Calculated properties

(0 0 1) InBr2 surface [No. 52], slab thickness = 10.3 Å by r2SCAN+SOC -> ionization potential (IP) 6.83 eV
Al3BN2P2 [P3m1], (11-20) surface, 8.2 Å film by rev-vdW-DF2 -> ionization potential (IP) 5.06 eV
(1 0 0) Pb4CdS5 surface [No. 71], slab thickness = 8.2 Å by HISS (remark: doubtful: the cells may differ in a second way, such as a distortion that only some of them made, so their differences needn't come from the stated change) -> ionization potential (IP) 5.33 eV
NpSeO5 [No. 11], two-dimensional structure, 2 ML by r2SCAN+D3(BJ) -> ionization potential (IP) 6.58 eV
(11-20) Cs2PdTeO6 surface [No. 164], slab thickness = 12.8 Å by HSE12s -> ionization potential (IP) 7.36 eV
In2PAs [Cm], (010) surface, 10.6 Å film by DFT-LDA -> ionization potential (IP) 5.13 eV
(1 0 0) ordered GaP0.8Sb0.2 surface [No. 82], slab thickness = 17.6 Å by r2SCAN+D3(BJ) -> ionization potential (IP) 4.93 eV
(11-20) SrRuOsO6 surface [No. 149], slab thickness = 5.3 Å by mBEEF -> ionization potential (IP) 4.52 eV
MnPt3O8, sheet by r2SCAN meta-GGA -> ionization potential (IP) 7.47 eV
KCd2F5 [Immm], (100) surface, 8.7 Å film by r2SCAN meta-GGA -> ionization potential (IP) 7.13 eV
CaOCl, neutral Cl vacancy in a sheet, 24-atom cell by r2SCAN+D3(BJ)-ATM (remark: doubtful) -> ionization potential (IP) 6.89 eV
(1 0 0) Rb2BaSn2Se4 surface [No. 12], slab thickness = 8.1 Å by r2SCAN meta-GGA -> ionization potential (IP) 4.94 eV
TaGaOCl4, bromine on the chlorine site (Br_Cl) in a sheet, 1/16 substitution by DFT-LDA -> ionization potential (IP) 7.24 eV
(1 0 0) Cd2Zn3S4Se surface [No. 44], slab thickness = 7.9 Å by DFT-LDA -> ionization potential (IP) 5.95 eV
GaAl2As3 [P63mc], (10-10) surface, 10.4 Å film by HSE06 hybrid DFT -> ionization potential (IP) 5.63 eV
(1 1 0) Rb2MgCdF6 surface [No. 225], slab thickness = 9.0 Å by HSE06 hybrid DFT -> ionization potential (IP) 8.37 eV
(11-20) CsYSnCl6 surface [No. 149], slab thickness = 10.8 Å by HSE12s -> ionization potential (IP) 7.06 eV
(0 1 0) MgCd3SSe3 surface [No. 8], slab thickness = 6.4 Å by PBEsol+D3(BJ) -> ionization potential (IP) 5.99 eV
(0 0 1) β-OsP4 surface, slab thickness = 11.7 Å by DFT (PBEsol) -> ionization potential (IP) 5.07 eV
CuMoO4-III [P-1], (100) surface, 4.6 Å film by r2SCAN meta-GGA (remark: not the ground state) -> ionization potential (IP) 5.55 eV
(0 0 1) ScSe2 surface [No. 12], slab thickness = 20.9 Å by DFT (PBEsol) -> ionization potential (IP) 4.98 eV
Cu2HgGeSSe3 [Cm], (010) surface, 16.1 Å film by HSE12s -> ionization potential (IP) 6.16 eV
Cs2ReFBr5 [I4mm], (100) surface, 11.2 Å film by r2SCAN meta-GGA (remark: not the ground state) -> ionization potential (IP) 5.87 eV
CdSiPAs [Cc], (010) surface, 8.1 Å film by PBEsol+D3 -> ionization potential (IP) 5.20 eV